DFT results

According to r2SCAN+rVV10, TaPtTe₂ (P2₁/c, #14) has a ρλ product along the least favorable axis of 50.2 ×10⁻¹⁶ Ω m².
At the r2SCAN level, ordered MgGa₀.₅Al₄.₅ (P4/mmm, #123) shows a ρλ product along the least favorable axis of 8.89 ×10⁻¹⁶ Ω m².
At the r2SCAN level, Ce₆O₅N (C2/m, #12) shows a ρλ product along the least favorable axis of 23.3 ×10⁻¹⁶ Ω m².
At the r2SCAN level, Zr2CoGa8 (P4/mmm) shows a ρλ product along the least favorable axis of 26.5 ×10⁻¹⁶ Ω m².